{"compound": "AmOCl", "space_group": "#129", "system": "neutral V(Cl) center, 24-atom cell", "method": "LDA+U", "remark": "doubtful", "density of states within about 0.4 eV of the Fermi energy [states/eV per atom]": 0.297, "near-EF spin polarization [%]": 100}
{"compound": "TiMoSiC3", "space_group": "#156", "method": "r²SCAN+SOC", "density of states within about 0.4 eV of the Fermi energy [states/eV per atom]": 0.228}
{"compound": "zirconium germanide (Zr5Ge3)", "space_group": "#193", "system": "Si(Ge) center, 1 in 12", "method": "r²SCAN", "density of states within about 0.4 eV of the Fermi energy [states/eV per atom]": 0.494}
{"compound": "B1 HfN", "method": "rSCAN", "density of states within about 0.4 eV of the Fermi energy [states/eV per atom]": 0.293}
{"compound": "niobium telluride (Nb3Te4)", "space_group": "#176", "system": "Sn(Nb) center, 1 in 12", "method": "HSEsol", "density of states within about 0.4 eV of the Fermi energy [states/eV per atom]": 0.300}
{"compound": "cubic Laves phase TiCr2", "system": "Nb(Ti) center, 1 in 8", "method": "GGA-PBEsol", "density of states within about 0.4 eV of the Fermi energy [states/eV per atom]": 0.653}
{"compound": "hafnium palladium silicide (HfPdSi)", "space_group": "#157", "system": "neutral V(Si) center (next to 3 Hf and 6 Pd), 27-atom cell", "method": "r²SCAN", "remark": "doubtful: the average over energy may be far from the value at the Fermi level itself, and can even change the other way", "density of states within about 0.4 eV of the Fermi energy [states/eV per atom]": 0.367}
{"compound": "magnesium nickel iridium oxide (MgNi2IrO6)", "space_group": "#146", "system": "Co(Ni) center (site 1 of 2), 1 in 8", "method": "GGA-PBEsol", "density of states within about 0.4 eV of the Fermi energy [states/eV per atom]": 0.582, "near-EF spin polarization [%]": 21.43, "M_tot per cell [μ_B]": 3.006, "maximum local spin moment [μ_B]": 0.663}
{"compound": "famatinite Cu3SbS4", "space_group": "#121", "system": "Ta(Cu) center (site 1 of 2), 1 in 12", "method": "r²SCAN", "density of states within about 0.4 eV of the Fermi energy [states/eV per atom]": 0.266}
{"compound": "niobium sulfide (Nb3S4)", "space_group": "#176", "system": "Ag(Nb) center, 1 in 12", "method": "optB88-vdW", "density of states within about 0.4 eV of the Fermi energy [states/eV per atom]": 0.415}
{"compound": "titanium phosphide (TiP4)", "space_group": "#65", "method": "GGA-PBEsol", "density of states within about 0.4 eV of the Fermi energy [states/eV per atom]": 0.447, "polycrystalline shear modulus in the Voigt-Reuss-Hill approximation [GPa]": 68.69, "modulus of elasticity (Hill average) [GPa]": 170.7, "isotropic Poisson ratio (VRH)": 0.242, "vL (polycrystal) [km/s]": 7.447, "transverse acoustic velocity vT in polycrystalline form [km/s]": 4.343}
{"compound": "lanthanum silver aluminum germanide (La3AgAl3Ge2)", "space_group": "#157", "system": "neutral Ge(i) center, 27-atom cell", "method": "r²SCAN", "density of states within about 0.4 eV of the Fermi energy [states/eV per atom]": 0.404}